Simulation summary

- ordered Zr₅Al₀.₅Ga₀.₅Sn₃ (space group P3̄1m): PBEsol energy of formation -0.72 eV/atom